DFT results

AlYZn (space group P-62m) was studied in GGA-PBEsol, where its formation energy equals -0.42 eV/atom. Within r2SCAN meta-GGA, NbSiB (space group Cmcm) is found to have a phonon-limited resistivity at 300 K along the best direction in r2SCAN of 7.05 μΩ cm, a ratio of the highest to the lowest resistivity by direction in r2SCAN of 2.01, a phonon-limited resistivity at 77 K by Ziman's formula of 0.56 μΩ cm, a rise of the phonon-limited resistivity with temperature at 300 K in r2SCAN of 0.466 % per K, a Drude lifetime of the electrons at 300 K in r2SCAN of 35.1 fs and a plasma energy in r2SCAN of 3.82 eV.